Simulation summary

ordered Mg₀.₈Zn₀.₂Cu(110) surface in P4/mmm, #123, film 6.5 angstroms in thickness
functional: DFT-PBEsol
remark: doubtful
density of states within about 0.2 eV of the Fermi energy: 0.316 states/eV per atom

ScZr₂Zn₆, (101̄0) slab, thickness ≈ 13 Å, indexed as {11-20} in the underlying hexagonal cell, Mg substituted for the outermost Zn
functional: DFT-PBEsol
average distance from each atom to its closest neighbor: 2.669 angstrom
thickness d from the bottommost to the topmost atom: 12.34 angstrom
dNN between a substituted site and the rest of the film: 2.985 angstrom

Pb4S3Se in R-3m, neutral S vacancy (site 2 of 2), 32-atom cell
functional: DFT-PBEsol
remark: doubtful
net spin magnetization integrated over the cell: 0.213 Bohr magnetons
maximum site-projected spin moment: 0.023 Bohr magnetons

PdAuIn2 in Fm-3m, (110) surface, 9.4 Å film
functional: DFT-PBEsol
workfunction: 4.52 eV

Rb₂NaBi in Cmcm, #63
functional: DFT-PBEsol
V/N: 42.4 Å3/atom

Pd6CuAl2 in Fmmm
functional: PET-MAD-S 1.6 (machine-learned potential)
V/N: 14.2 Å3/atom

KHgTlTe in F4̄3m, #216
functional: DFT-PBEsol
hole conductivity effective mass (directional harmonic mean): 0.771 m_e
G_Hill: 4.58 GPa
VRH Young's modulus: 12.88 GPa
stiffness matrix element C11: 31.10 GPa
stiffness matrix element C12: 18.87 GPa

Sr₃CaAu₂O₄Cl₂ in Pm, #6
functional: DFT-HSE06
mean separation ⟨d⟩ between calcium and its 3 closest neighbors: 2.279 angstrom
mean separation ⟨d⟩ between strontium and its 3 closest neighbors: 2.397 angstrom

Pt₇Ni in Fm3̄m, #225
functional: DFT-PBEsol
density of states within about 0.4 eV of the Fermi energy: 1.438 states/eV per atom
spin polarization around the Fermi energy: -22.40 %
maximum site-projected spin moment: 0.919 Bohr magnetons

TaW₆(101) surface in I4/mmm, #139, film 9.4 angstroms in thickness
functional: DFT-HSE06
remark: doubtful: it includes the strain energy of another functional's geometry
E_surf: 4.42 J/m^2

Mn₃PtS₈ in R3̄m, #166
functional: rVV10
remark: without LO-TO splitting
highest optical phonon frequency at Γ: 333 cm^-1

AgIn₃(112̄0) surface in P6̄m2, #187, film 4.8 angstroms in thickness
functional: DFT-r2SCAN
E_surf: 0.47 J/m^2

NbCo2Al3 in P4/mmm
functional: SevenNet-l3i5 (machine-learned potential)
remark: without LO-TO splitting
highest optical phonon frequency at Γ: 396 cm^-1

Ca₃Mg₃In₂ in P6̄2m, #189, neutral In vacancy defect (VIn), 24-site supercell, all Δμ = 0 relative to the elemental phases
functional: DFT-r2SCAN
E_f: 1.44 eV

Rh₅Sn(010) surface in Cmmm, #65, film 17.4 angstroms in thickness
functional: DFT-HSE06
workfunction: 4.80 eV

CmO₂(110) surface in Fm3̄m, #225, film 9.5 angstroms in thickness
functional: LDA+U
magnetic moment per atom: 2.00 Bohr magnetons per atom